HSE06+D3 predicts that triclinic C6H6AlIO2 [P-1] (pressure: 2 GPa) has a lattice parameter a of 5.104 Å, a unit-cell parameter b of 7.574 Å, a cell length c of 9.521 Å, a D_calc of 2.495 g cm⁻³, an average nearest-neighbour interatomic distance of 1.200 Å and a minimum distance from Al to its nearest neighbors of 1.703 Å.